Computed values

Ga6Te3Se2S, ultrathin sheet, +6% uniaxial strain along a shortest lattice vector, other dimensions held
functional: DFT-r2SCAN
remark: doubtful
CBM depth below vacuum: 4.5 eV

WSSe, ultrathin sheet, -0.8% biaxial strain in its plane
functional: DFT-r2SCAN
remark: doubtful
CBM depth below vacuum: 4.0 eV

WSe2, ultrathin sheet
functional: DFT-PBEsol
CBM depth below vacuum: 3.5 eV

GeSb2SeTe3, ultrathin sheet, -1% uniaxial strain along a shortest lattice vector
functional: r²SCAN+rVV10
remark: doubtful
CBM depth below vacuum: 5.2 eV

MoSSe, ultrathin sheet
functional: DFT (LDA)
remark: doubtful
CBM depth below vacuum: 4.5 eV

Sb2Te3, ultrathin sheet, +0.8% uniaxial strain along a shortest lattice vector
functional: DFT-PBEsol
CBM depth below vacuum: 4.3 eV

PbBi2Te4, sheet
functional: LAK
CBM depth below vacuum: 4.3 eV

ordered Hf0.5Zr0.5S2, ultrathin sheet, +3% uniaxial strain in its plane, at right angles to a shortest lattice vector
functional: DFT-PBE
CBM depth below vacuum: 5.2 eV

ordered MoS1.5Se0.5, ultrathin sheet, -2.4% biaxial strain in its plane
functional: DFT-PBEsol
remark: doubtful
CBM depth below vacuum: 4.2 eV

HfSSe, ultrathin sheet
functional: HSE06@PBE
CBM depth below vacuum: 4.6 eV

WMoSe4, sheet
functional: DFT-HSE06
CBM depth below vacuum: 3.7 eV

BiGe2SbS5, ultrathin sheet, +1.5% biaxial strain in its plane
functional: DFT-PBEsol
remark: doubtful
CBM depth below vacuum: 5.2 eV